Computed values

At the r2SCAN meta-GGA level, tetragonal YTi4Ru5 [P4/mmm] (remark: metallic, and in good metals electrons carry most of the heat) shows a B/G of 2.10, a v_l of 6.15 km/s, a transverse sound velocity of 3.32 km/s, a mean sound speed of 3.70 km/s, a Debye characteristic temperature of 443 K and a κ_L,min of 1.1 W m-1 K-1.
At the r2SCAN meta-GGA level, cubic BaNiZn3 [Pm-3m] shows an electronic DOS at the Fermi energy of 0.31 per eV per atom.